formula; space group; functional; remark; E_mix (ref. Ag3O and Cu3O, both P-31m) [meV per atom]
copper silver oxide Cu3Ag3O2; P1, #1; vdW-DF-cx; doubtful: it includes the strain energy of another functional's geometry; 28.02
copper silver oxide Cu5AgO2; Cm, #8; vdW-DF-cx; doubtful: it includes the strain energy of another functional's geometry; 35.56